Within PET-OMAD-S (machine-learned potential), Al$_2$TeO$_6$ (P-31m, no. 162) is found to have a volume of 9.6 Å3/atom.